According to r2SCAN, SSc$_{5}$Se$_{4}$ in I4/m has a lowest plasma energy ħω_p over all polarisations of 2.56 eV, a second-largest principal plasma energy ħω_p as a fraction of the largest of 0.47, a planar-surface α$_{s}$ of 43 %, a visible light transmittance of a film 200 nm thick of 0.00 %, a quasi-static Q$_{LSPR}$ (−ε$_{1}$/ε$_{2}$) at 555 nm of 0.61 and a spectral reflectance at 555 nm of 40 %.

According to r2SCAN, the (131) surface of V3N2 in C2/m has a surface formation energy of 1.65 J m-2.